Calculated properties

compound	space group	case	theory	remark	static dielectric constant	experiment
ZnHfO$_3$	R3c	-	DFT-PBEsol	-	30.0	-
Cd$_2$InPN$_4$	Pmn2$_1$	-	r²SCAN+D4	doubtful	11.6	-
LiAgSO4	I-4	-	r²SCAN+D3(BJ)	-	5.4	-
NiAs-type MgTe	P63/mmc	+3% biaxial strain in the (11-20) plane, other dimensions held	DFT-PBEsol	-	24.3	unstrained MgTe (β, wurtzite, P63mc): static permittivity 6.1